First-principles data

Mg/Zr co-substituted wurtzite GaN with cation-site fractions of 8.33% Mg and 8.33% Zr, (0001) thin film under 0% biaxial strain, one quasirandom Ga₄₀Mg₄Zr₄N₄₈ supercell by LDA (remark: not checked against measurements) → static permittivity perpendicular to c (at fixed strain) 10.40, static permittivity along c (at fixed strain) 12.68